First-principles data

compound, symmetry, method, volume per atom [Å3/atom]
LuCoSi2O7, Cmme, PBE+U, 10.4